Calculated properties

[r²SCAN] amorphous In-Ga-Zn oxide (In:Ga:Zn = 1:3:2), O atom (bonded to 1 In, 1 Ga and 1 Zn; 2.95 Å from the defect) (the higher in shift of 2 such) at an O vacancy holding one H (charge +1; as H on metal; the missing O was bonded to 2 In, 1 Ga and 1 Zn; nearest metals Ga at 1.7 Å, In at 2.1 Å, In at 2.6 Å, Zn at 2.6 Å and Ga at 3.7 Å) (remark: not checked against measurements; a learned potential made the glass; without the cell's charged background, about 0.2 eV higher per unit of positive charge; with the core hole its sign may differ): initial-state chemical shift of the O 1s binding energy from its mean in the defect-free film = 0.15 eV, defect-induced initial-state shift in the O 1s binding energy of the same atom = 0.14 eV
[r²SCAN] amorphous InGaZnO4, O atom (bonded to 2 In and 1 Ga; 3.14 Å from the defect) at interstitial H (charge -1; as H on metal; nearest metals In at 1.9 Å, In at 2.2 Å, Ga at 2.6 Å, Ga at 2.6 Å and Zn at 2.8 Å) (remark: not checked against measurements; a learned potential made the glass; usually not the lowest form at this charge; without the cell's charged background, about 0.2 eV higher per unit of positive charge; with the core hole its sign may differ): initial-state chemical shift of the O 1s binding energy from its mean in the defect-free film = 0.18 eV, defect-induced initial-state shift in the O 1s binding energy of the same atom = -0.07 eV
[r²SCAN] amorphous In-Ga-Zn oxide (In:Ga:Zn = 10:1:1), O atom (bonded to 2 In and 1 Zn; 3.39 Å from the defect) at an O vacancy (charge 0; the missing O was bonded to 2 In and 1 Ga; nearest metals In at 1.7 Å, In at 1.8 Å, Ga at 2.2 Å, In at 3.6 Å and Zn at 3.8 Å) (remark: not checked against measurements; a learned potential made the glass; it may ionize in a larger cell; with the core hole its sign may differ): initial-state chemical shift of the O 1s binding energy from its mean in the defect-free film = 0.06 eV, defect-induced initial-state shift in the O 1s binding energy of the same atom = 0.35 eV
[r²SCAN] amorphous In-Ga-Zn-O (In:Ga:Zn = 2:1:1), O atom (bonded to 2 In and 2 Zn; 3.33 Å from the defect) at an O vacancy (charge 0; the missing O was bonded to 3 In and 1 Zn; nearest metals Zn at 1.7 Å, In at 1.8 Å, In at 2.2 Å, In at 2.6 Å and Zn at 3.5 Å) (remark: not checked against measurements; a learned potential made the glass; with the core hole its sign may differ): initial-state chemical shift of the O 1s binding energy from its mean in the defect-free film = -0.04 eV, defect-induced initial-state shift in the O 1s binding energy of the same atom = 0.12 eV
[r²SCAN] amorphous In-Ga-Zn-O (In:Ga:Zn = 1:1:2), O atom (neighbours Zn at 1.83 Å (which has 3 O), Ga at 1.85 Å (4 O), Zn at 1.95 Å (5 O); 3.45 Å from the defect) at an O vacancy holding one H (charge -1; as H on metal; the missing O was bonded to 1 Ga and 2 Zn; nearest metals Ga at 1.8 Å, Zn at 2.0 Å, Zn at 2.6 Å, Zn at 3.2 Å and Zn at 3.7 Å) (remark: not checked against measurements; a learned potential made the glass; it may ionize in a larger cell; metals trap two of the electrons, and in HSE06 such forms are almost never as stable as charge +1; includes a lasting rearrangement of the glass; without the cell's charged background, about 0.2 eV higher per unit of positive charge; with the core hole its sign may differ): initial-state chemical shift of the O 1s binding energy from its mean in the defect-free film = -0.11 eV, defect-induced initial-state shift in the O 1s binding energy of the same atom = 0.48 eV
[r²SCAN] amorphous Ga-Zn mixed oxide with a molar Ga-to-Zn ratio of 1:5, O atom (bonded to 4 Zn; 2.95 Å from the defect) at an O vacancy holding one H (charge -1; as H on metal; the missing O was bonded to 4 Zn; nearest metals Zn at 1.4 Å, Zn at 1.6 Å, Zn at 1.8 Å, Zn at 2.2 Å and Zn at 3.6 Å) (remark: not checked against measurements; a learned potential made the glass; metals trap two of the electrons, and in HSE06 such forms are almost never as stable as charge +1; without the cell's charged background, about 0.2 eV higher per unit of positive charge; with the core hole its sign may differ): initial-state chemical shift of the O 1s binding energy from its mean in the defect-free film = 0.00 eV, defect-induced initial-state shift in the O 1s binding energy of the same atom = 0.17 eV
[r²SCAN] Ga₂O₃ in the amorphous phase, O atom (bonded to 3 Ga; 2.44 Å from the defect) at an O vacancy holding one H (charge -1; as H on metal; the missing O was bonded to 4 Ga; nearest metals Ga at 1.9 Å, Ga at 2.1 Å, Ga at 2.2 Å, Ga at 2.3 Å and Ga at 3.2 Å) (remark: not checked against measurements; a learned potential made the glass; metals trap two of the electrons, and in HSE06 such forms are almost never as stable as charge +1; without the cell's charged background, about 0.2 eV higher per unit of positive charge; with the core hole its sign may differ): initial-state chemical shift of the O 1s binding energy from its mean in the defect-free film = -0.33 eV, defect-induced initial-state shift in the O 1s binding energy of the same atom = -0.05 eV
[r²SCAN] amorphous In-Ga-Zn-O (In:Ga:Zn = 2:2:1), O atom (bonded to 1 Ga and 2 Zn; 3.39 Å from the defect) at interstitial H (charge -1; as H on metal; nearest metals Zn at 1.7 Å, Ga at 1.7 Å, Ga at 3.1 Å, Ga at 3.4 Å and Zn at 3.5 Å) (remark: not checked against measurements; a learned potential made the glass; usually not the lowest form at this charge; without the cell's charged background, about 0.2 eV higher per unit of positive charge; with the core hole its sign may differ): initial-state chemical shift of the O 1s binding energy from its mean in the defect-free film = 0.08 eV, defect-induced initial-state shift in the O 1s binding energy of the same atom = -0.09 eV